crystal & space group & functional & remark & top optical phonon [cm-1] \\
\hline
trigonal LaAlSi$_2$ & P$\bar{3}$m1, trigonal & r2SCAN & without LO-TO splitting & 379 \\
trigonal Ta$_2$Nb$_4$C$_3$ & P$\bar{3}$m1, trigonal & PBEsol & without LO-TO splitting & 647 \\
rhombohedral Cd$_2$Zn$_5$S$_5$Te$_2$ & R3m, rhombohedral & Stillinger-Weber (force field) & without LO-TO splitting & 443 \\
triclinic AgCuCdSnSeS$_3$ & P1, triclinic & PBEsol & without LO-TO splitting & 310 \\